DFT (PBEsol) predicts that monoclinic Er2PdGa3 [Cm] has a volume per atom of 18.9 Å³ per atom.